DFT (PBEsol) gives Zn3CdSe4 (P-4m2) ((110) in-plane biaxial strain of +1.5%) a lowest optical phonon frequency at Γ (imaginary shown as negative) of 43.70 1/cm. DFT (r2SCAN) gives magnesium germanium arsenide (I-42d) (pressurized to 4.5 GPa) a lowest optical phonon frequency at Γ (imaginary shown as negative) of 66.15 1/cm. DFT (r2SCAN) gives Sn2Hf2SeS (P4mm) a lowest optical phonon frequency at Γ (imaginary shown as negative) of 56.01 1/cm. PET-OMat-S (machine-learned potential) gives RuNiPd8V2 (C2/m) a lowest optical phonon frequency at Γ (imaginary shown as negative) of -67.58 1/cm.